At the transition-state theory on HSE06-D3(BJ)//r²SCAN+rVV10 with a ωB97M-V cluster correction level, the reaction O-H* + O-AlMe2* → (O)2AlMe* + CH4 (later ligand exchange; following O-H* + AlMe3 → O-AlMe2* + CH4; the grafted Al is bonded to one O and one OH of the surface) on α-cristobalite SiO2(101) with 4.9 single silanols per nm² (1.63 nm² cell) (remark: r2SCAN+rVV10 missed its lab check on barriers) shows a log10 of the rate constant of crossing the barrier in s⁻¹ (100 °C) of 5.1, a log10 of the rate constant of crossing the barrier in s⁻¹ (200 °C) of 6.9, a log10 of the rate constant of crossing the barrier in s⁻¹ (300 °C) of 8.0 and a log10 of the rate constant of crossing the barrier in s⁻¹ (400 °C) of 8.8.